According to DFT-r2SCAN, Be on Ga's site next to S on O's site in beta-Ga2O3 [C2/m] has a binding energy (positive if they attract) (Be_Ga(-1) + S_O(+2) → Be_Ga–S_O(+1)) of 1.48 eV and a binding energy (positive if they attract) (Be_Ga(-1) + S_O(0) → Be_Ga–S_O(-1)) of 0.42 eV.

At the PBE0 level, C incorporated on the Si sublattice complexed with H at an interstitial site in quartz (silica) [P3₂21] shows a binding energy (positive if they attract) (C_Si(0) + H_i(+1) → C_Si–H_i(+1)) of 1.18 eV and a binding energy (positive if they attract) (C_Si(0) + H_i(-1) → C_Si–H_i(-1)) of 1.53 eV.